Compound & Symmetry & Functional & Computed band gap E$_{g}$ [eV] \\
\hline
Ba$_{2}$Ni$_{2}$SnSbGe$_{4}$ & #38 & HSE03+SOC & 0.00 \\
InAl$_{3}$As$_{2}$Sb$_{2}$ & #8 & SCAN0 & 2.06 \\